Calculated properties

DFT-PBE gives trigonal ZrTi$_2$N$_3$(10-10) [P-3m1, trigonal] (5.4 Å film) a mean nearest-neighbour distance of 1.957 Å, a height difference between the highest and lowest nuclei in the film of 4.188 Å and a shortest interatomic distance of 1.922 Å.

DFT-PBEsol predicts that brookite titanium(IV) oxide(010) [Pbca, orthorhombic] (4.6 Å film) has a mean nearest-neighbour distance of 1.824 Å, a height difference between the highest and lowest nuclei in the film of 3.927 Å and a shortest interatomic distance of 1.809 Å.

DFT (r2SCAN) gives orthorhombic CdHgZnTe$_3$(100) [Imm2, orthorhombic] (4.5 Å film) a mean nearest-neighbour distance of 2.676 Å, a height difference between the highest and lowest nuclei in the film of 3.090 Å and a shortest interatomic distance of 2.573 Å.

DFT-PBEsol predicts that monoclinic Ag$_2$CuSn(010) [P2$_1$/m, monoclinic] (9.1 Å film) has a mean nearest-neighbour distance of 2.710 Å, a height difference between the highest and lowest nuclei in the film of 7.087 Å and a shortest interatomic distance of 2.636 Å.

DFT-PBEsol predicts that tetragonal Ti$_2$CN(110) [P4/mmm, tetragonal] (10.6 Å film) has a mean nearest-neighbour distance of 2.058 Å, a height difference between the highest and lowest nuclei in the film of 8.616 Å and a shortest interatomic distance of 1.980 Å.

DFT-PBE gives rhombohedral CoFe(11-20) [R-3m, rhombohedral] (5.1 Å film) a mean nearest-neighbour distance of 2.424 Å, a height difference between the highest and lowest nuclei in the film of 3.776 Å and a shortest interatomic distance of 2.406 Å.

DFT-PBE predicts that orthorhombic ordered Sn$_{0.5}$Si$_{0.5}$O$_2$(100) [Pmn2$_1$, orthorhombic] (6.0 Å film) has a mean nearest-neighbour distance of 1.779 Å, a height difference between the highest and lowest nuclei in the film of 6.099 Å and a shortest interatomic distance of 1.646 Å.

DFT (LDA) predicts that orthorhombic ordered Hf$_{0.5}$Zr$_{0.5}$O$_2$(100) [Pmmn, orthorhombic] (5.3 Å film) has a mean nearest-neighbour distance of 2.070 Å, a height difference between the highest and lowest nuclei in the film of 3.670 Å and a shortest interatomic distance of 2.008 Å.

DFT-PBE gives trigonal ordered Na$_{1.5}$Li$_{1.5}$Sb(11-20) [P3m1, trigonal] (12.7 Å film) a mean nearest-neighbour distance of 2.914 Å, a height difference between the highest and lowest nuclei in the film of 11.09 Å and a shortest interatomic distance of 2.717 Å.

DFT-PBE gives the (10-10) surface of CaAgP [P-62m] (18.3 Å film) a mean nearest-neighbour distance of 2.734 Å, a height difference between the highest and lowest nuclei in the film of 17.17 Å and a shortest interatomic distance of 2.582 Å.

DFT-PBE gives trigonal Pb$_2$SnS$_2$Te(11-20) [P3m1, trigonal] (4.3 Å film) a mean nearest-neighbour distance of 2.731 Å, a height difference between the highest and lowest nuclei in the film of 2.259 Å and a shortest interatomic distance of 2.607 Å.

DFT-PBEsol predicts that tetragonal manganese aluminum(110) [P4/mmm, tetragonal] (11.6 Å film) has a mean nearest-neighbour distance of 2.565 Å, a height difference between the highest and lowest nuclei in the film of 9.836 Å and a shortest interatomic distance of 2.529 Å.

DFT-PBEsol gives monoclinic Ga$_2$Al$_2$P$_3$Cl$_3$(100) [C2, monoclinic] (20.5 Å film) a mean nearest-neighbour distance of 2.350 Å, a height difference between the highest and lowest nuclei in the film of 19.18 Å and a shortest interatomic distance of 2.275 Å.

DFT-PBE gives rhombohedral SrPbTe$_2$(11-20) [R-3m, rhombohedral] (7.1 Å film) a mean nearest-neighbour distance of 3.252 Å, a height difference between the highest and lowest nuclei in the film of 4.692 Å and a shortest interatomic distance of 3.134 Å.

DFT-PBEsol predicts that rhombohedral AgCrSeTe(11-20) [R3m, rhombohedral] (4.3 Å film) has a mean nearest-neighbour distance of 2.432 Å, a height difference between the highest and lowest nuclei in the film of 3.248 Å and a shortest interatomic distance of 2.344 Å.

DFT-PBEsol gives rhombohedral ordered PbS$_{0.6}$Se$_{0.4}$(11-20) [R-3m, rhombohedral] (4.2 Å film) a mean nearest-neighbour distance of 2.732 Å, a height difference between the highest and lowest nuclei in the film of 2.069 Å and a shortest interatomic distance of 2.694 Å.

DFT-PBEsol predicts that rhombohedral TiHfCN(11-20) [R3m, rhombohedral] (6.3 Å film) has a mean nearest-neighbour distance of 2.027 Å, a height difference between the highest and lowest nuclei in the film of 4.696 Å and a shortest interatomic distance of 1.969 Å.

DFT-PBE gives rhombohedral CaMg(11-20) [R-3m, rhombohedral] (14.8 Å film) a mean nearest-neighbour distance of 3.392 Å, a height difference between the highest and lowest nuclei in the film of 13.07 Å and a shortest interatomic distance of 3.252 Å.

DFT-PBE predicts that monoclinic rhodium monosilicide(010) [P2$_1$/c, monoclinic] (6.9 Å film) has a mean nearest-neighbour distance of 2.382 Å, a height difference between the highest and lowest nuclei in the film of 5.217 Å and a shortest interatomic distance of 2.344 Å.

PBE+D3(BJ) gives a sheet of WMoSe4 [Pmma] (1 layer) a mean nearest-neighbour distance of 2.534 Å, a height difference Δz between the highest and lowest atoms of 3.363 Å, a unit-cell parameter a of 3.286 Å and a b-axis lattice constant of 5.692 Å.

PBE+D3(BJ) gives a sheet of PtS2 [P-3m1] (5 layers) a mean nearest-neighbour distance of 2.394 Å, a height difference Δz between the highest and lowest atoms of 21.30 Å and an average interlayer spacing of 4.712 Å.

DFT (r2SCAN) predicts that orthorhombic W$_2$MoSi$_6$(001) [C222, orthorhombic] (19.8 Å film) has a mean nearest-neighbour distance of 2.518 Å, a height difference between the highest and lowest nuclei in the film of 17.69 Å and a shortest interatomic distance of 2.433 Å.

DFT-PBE gives orthorhombic ordered NiGe$_{0.5}$Si$_{0.5}$(100) [Pmn2$_1$, orthorhombic] (5.1 Å film) a mean nearest-neighbour distance of 2.289 Å, a height difference between the highest and lowest nuclei in the film of 3.380 Å and a shortest interatomic distance of 2.245 Å.

DFT-PBE gives orthorhombic ordered Cd$_{0.2}$Zn$_{0.8}$S$_{0.2}$Se$_{0.8}$(100) [Imm2, orthorhombic] (8.2 Å film) a mean nearest-neighbour distance of 2.409 Å, a height difference between the highest and lowest nuclei in the film of 6.670 Å and a shortest interatomic distance of 2.288 Å.